First-principles data

Task: estimate the HSE result for an As vacancy near the interface of Al2O3 on cation-terminated In0.5Ga0.5As(001) (4.9 Å into the In0.5Ga0.5As from interface 1, the upper cation-terminated (001) face of In0.5Ga0.5As against Al2O3, at a site bonded to 2 Ga + 2 In) (remark: one site in one model).
Answer: total spin magnetisation in charge state +1 0.00 μ_B and shortest In-In distance across the vacancy in charge state +1 3.06 angstrom

Task: estimate the HSE result for an N vacancy with added 2 H near the interface of pseudomorphic Al0.25Ga0.75N on GaN(0001) (Al0.25Ga0.75N/GaN interface 1, gallium-polar (0001) orientation of the GaN, 1.6 Å into the GaN) (remark: one site in one model; its depth differs with its charge).
Answer: total spin magnetisation in charge state +2 1 μ_B and maximum Hirshfeld spin moment on a single atom (Ga), charge state +2 0.25 μ_B

Task: estimate the HSE result for an N dangling bond (backed by two Ga and one Al) with Se in place of the N near the interface of Al2O3 on Al0.25Ga0.75N(0001) (1.3 Å into the Al0.25Ga0.75N from interface 2, the N face, (000-1), of Al0.25Ga0.75N against Al2O3) (remark: one site in one model).
Answer: total spin magnetisation in charge state +1 1 μ_B, closest-neighbor bond length of the Se atom, to Al, charge state +1 2.388 angstrom, IAO partial charge on Se (charge state +1) 0.09 e and maximum Hirshfeld spin moment on a single atom (Se), charge state +1 0.36 μ_B

Task: estimate the HSE result for a vacant N site near the interface of SiO2 on both polar faces of GaN (0.7 Å deep in GaN from interface 2, the N-polar (000-1) face of GaN in contact with SiO2, coordinated by 3 Ga and 1 Si) (remark: one site in one model; the defect moves or rebonds away from this site).
Answer: total spin magnetisation in charge state +2 1 μ_B, shortest Si-Ga distance across the vacancy in charge state +2 3.02 angstrom and maximum Hirshfeld spin moment on a single atom (Ga), charge state +2 0.30 μ_B

Task: estimate the HSE result for a silicon vacancy (V_Si) in the vicinity of the Si(111)-Si3N4 interface (depth 0.7 Å in Si (interface 1), 1 N + 3 Si coordination) (remark: one site in one model).
Answer: total spin magnetisation in charge state -1 1 μ_B, shortest N-Si distance across the vacancy in charge state -1 1.80 angstrom and maximum Hirshfeld spin moment on a single atom (Si), charge state -1 0.41 μ_B

Q: What does HSE give for Ga vacancy near the pseudomorphic Al0.5Ga0.5N/GaN(0001) interface (3.5 Å into Al0.5Ga0.5N from interface 2, N-face GaN (000-1) / Al0.5Ga0.5N, 4-fold N coordination) (remark: one site in one model; a broken-symmetry spin state)?
A: The total spin magnetisation in charge state +1 is 0.00 μ_B, the shortest N-N distance across the vacancy in charge state +1 is 3.56 angstrom and the maximum Hirshfeld spin moment on a single atom (N), charge state +1 is 0.74 μ_B.

Q: What does HSE give for a Si dangling bond (backed by two Si and one Ge) with Sb in place of the Si near the interface of SiO2 on Si0.5Ge0.5(001) strained to Si (in the Si0.5Ge0.5, 0.8 Å away from interface 2) (remark: one site in one model)?
A: The total spin magnetisation in charge state 0 is 0.00 μ_B, the closest-neighbor bond length of the Sb atom, to Si, charge state 0 is 2.608 angstrom and the IAO partial charge on Sb (charge state 0) is 0.11 e.

Q: What does HSE give for C on Si's site near the interface of nitrided SiO2 on the polar faces of 4H-SiC (0.9 Å into the amorphous SiO2 from interface 2, the C face, (000-1), of 4H-SiC against nitrided SiO2, at a site bonded to 1 C + 3 O) (remark: one site in one model)?
A: The total spin magnetisation in charge state +2 is 0.00 μ_B, the closest-neighbor bond length of the C atom, to O, charge state +2 is 1.274 angstrom and the IAO partial charge on C (charge state +2) is 0.80 e.

Task: estimate the HSE result for N on O's site near the interface of Al2O3 on GaN(0001) (1.8 Å into the amorphous Al2O3 from interface 2, the N face, (000-1), of GaN against Al2O3, at a site bonded to 3 Al) (remark: one site in one model).
Answer: total spin magnetisation in charge state +3 0.00 μ_B, closest-neighbor bond length of the N atom, to O, charge state +3 1.211 angstrom and IAO partial charge on N (charge state +3) -0.12 e

Q: What does HSE06+D3(BJ) give for interstitial O near the interface of amorphous HfO2 on monolayer MoS2 (0.0 Å into the monolayer MoS2 from interface 2, bonded to 1 Hf + 1 S at charge 0, bonded to 1 Hf + 1 S at charge -2) (remark: one site in one model)?
A: The total spin magnetisation in charge state 0 is 0.00 μ_B, the closest-neighbor bond length of the O atom, to S, charge state 0 is 1.505 angstrom and the IAO partial charge on O (charge state 0) is -0.83 e.

Task: estimate the HSE result for interstitial Ti near the interface of SiO2 on Si(001) (model 2) (1.0 Å into the Si from interface 1, bonded to 3 O + 1 Si at charge +2, bonded to 3 O + 1 Si at charge -1) (remark: one site in one model).
Answer: total spin magnetisation in charge state +2 0.00 μ_B, closest-neighbor bond length of the Ti atom, to O, charge state +2 1.730 angstrom and IAO partial charge on Ti (charge state +2) 1.38 e

Q: What does HSE give for V_O + H near the interface of m-HfO2(001) on amorphous SiO2 (defect depth 0.7 Å from interface 1, host m-HfO2) (remark: one site in one model; its rebonding leaves an atom further out short of a bond)?
A: The total spin magnetisation in charge state -1 is 0.00 μ_B, the closest-neighbor bond length of the H atom, to Hf, charge state -1 is 1.886 angstrom and the IAO partial charge on H (charge state -1) is -0.30 e.

Task: estimate the HSE result for a vacant N site near the interface of Si3N4 on both polar faces of Al0.25Ga0.75N (5.9 Å deep in Al0.25Ga0.75N from interface 2, the N-polar (000-1) face of Al0.25Ga0.75N in contact with Si3N4, coordinated by 2 Al and 2 Ga) (remark: one site in one model).
Answer: total spin magnetisation in charge state +1 0.00 μ_B and shortest Ga-Ga distance across the vacancy in charge state +1 3.04 angstrom

Q: What does HSE give for a Si vacancy with added 2 H near the interface of pseudomorphic Si0.75Ge0.25 on Si(001) (3.4 Å into the Si from interface 1) (remark: one site in one model)?
A: The total spin magnetisation in charge state +1 is 1 μ_B and the maximum Hirshfeld spin moment on a single atom (Si), charge state +1 is 0.46 μ_B.

Q: What does HSE give for O_i near the a-HfO2/a-InGaZnO4 interface (3.8 Å from interface 1 on the amorphous HfO2 side, 3 Hf neighbours at q = +2, 1 Ga, 2 Hf and 1 In neighbours at q = -2) (remark: one site in one model; the defect moves or rebonds away from this site)?
A: The total spin magnetisation in charge state -1 is 1 μ_B, the closest-neighbor bond length of the O atom, to Hf, charge state -1 is 2.068 angstrom, the IAO partial charge on O (charge state -1) is -0.81 e and the maximum Hirshfeld spin moment on a single atom (O), charge state -1 is 0.50 μ_B.

Task: estimate the HSE result for V_N near the Al2SiO5/GaN(0001) interface (d = 6.1 Å from interface 2 into GaN, (000-1) N-face of GaN abutting Al2SiO5, NN: 4 Ga) (remark: one site in one model).
Answer: total spin magnetisation in charge state +2 1 μ_B, shortest Ga-Ga distance across the vacancy in charge state +2 3.42 angstrom and maximum Hirshfeld spin moment on a single atom (Ga), charge state +2 0.18 μ_B

Task: estimate the HSE result for O_i near the a-HfO2/a-In2O3 interface (z = 5.0 Å into a-In2O3 (z = 0 at interface 2), bonding neighbors: q = +2, 2 In + 1 O, and q = -2, 3 In) (remark: one site in one model; the defect moves or rebonds away from this site; its depth differs with its charge).
Answer: total spin magnetisation in charge state +1 1 μ_B, closest-neighbor bond length of the O atom, to In, charge state +1 2.042 angstrom, IAO partial charge on O (charge state +1) -0.85 e and maximum Hirshfeld spin moment on a single atom (O), charge state +1 0.57 μ_B

Q: What does HSE give for Ni_W+V_Se defect complex in free-standing 2H-WSe2 single layer (remark: the spin is unsure; such sites, shapes and spins missed their lab check)?
A: The net spin magnetic moment (q = -2) is 2 μ_B.

Q: What does rev-vdW-DF2 on r2SCAN+rVV10 geometries give for one F atom on free-standing monolayer h-BN with a 21.8° tilt grain boundary of pentagons and heptagons containing N–N bonds (relaxed defect has out-of-plane asymmetry, one face labeled upper, at the transition state for passing through it) (remark: bonds of the sheet break open)?
A: The M_tot (spin) is 1 μ_B.

Task: estimate the HSE result for a vacant Al site near the interface of SiO2 on both polar faces of Al0.25Ga0.75N (0.6 Å into the Al0.25Ga0.75N from interface 1, the metal face, (0001), of Al0.25Ga0.75N against SiO2, at a site bonded to 3 N + 1 O) (remark: one site in one model; the defect moves or rebonds away from this site).
Answer: total spin magnetisation in charge state +3 0.00 μ_B and shortest N-N distance across the vacancy in charge state +3 1.10 angstrom

Q: What does HSE give for a missing In atom near the HfO2/InAs(001) interface, In-terminated on the InAs side (3.5 Å into the InAs from interface 2, the lower cation-terminated (001) face of InAs against HfO2, at a site bonded to 4 As) (remark: one site in one model; the defect moves or rebonds away from this site)?
A: The total spin magnetisation in charge state +1 is 0.00 μ_B and the shortest As-As distance across the vacancy in charge state +1 is 2.49 angstrom.

Q: What does HSE give for interstitial H near the interface of GeO2 on Ge(001) (0.3 Å into the amorphous GeO2 from interface 2, bonded to 1 O at charge +1, bonded to 1 O at charge -1) (remark: one site in one model; the H stays a proton, with its electrons on the stack's own atoms)?
A: The total spin magnetisation in charge state -1 is 0.00 μ_B, the closest-neighbor bond length of the H atom, to O, charge state -1 is 0.980 angstrom and the IAO partial charge on H (charge state -1) is 0.37 e.

Q: What does HSE give for an O vacancy with added H near the interface of amorphous La2O3 on amorphous SiO2 (6.1 Å into the amorphous La2O3 from interface 1) (remark: one site in one model; the passivant doesn't stay bonded at the defect; its depth differs with its charge)?
A: The total spin magnetisation in charge state +3 is 0.00 μ_B, the closest-neighbor bond length of the H atom, to O, charge state +3 is 0.983 angstrom and the IAO partial charge on H (charge state +3) is 0.35 e.

Task: estimate the HSE result for Zr substituting for Al near the a-ZrO2/a-Al2O3 interface (layer: amorphous Al2O3, distance from interface 1: 1.0 Å, bonded atoms: 5 O) (remark: one site in one model).
Answer: total spin magnetisation in charge state -1 0.00 μ_B, closest-neighbor bond length of the Zr atom, to O, charge state -1 2.017 angstrom and IAO partial charge on Zr (charge state -1) 1.40 e